{"compound": "B2 adsorbed on the Ru (10-15) facet", "method": "rev-vdW-DF2", "remark": "some starts fell apart, so it may be short-lived", "total net Bader charge summed over the adsorbate atoms [e]": -0.16, "ΔΦ upon adsorption (1 adsorbate per 1.35 nm²) [eV]": 0.09, "ω_max of the adsorbate (harmonic) [cm^-1]": 1012}
{"compound": "Si(CH3)2 adsorbed on the Mo (110) facet", "method": "rev-vdW-DF2", "total net Bader charge summed over the adsorbate atoms [e]": -0.28, "ΔΦ upon adsorption (1 adsorbate per 1.12 nm²) [eV]": -0.46, "ω_max of the adsorbate (harmonic) [cm^-1]": 3039}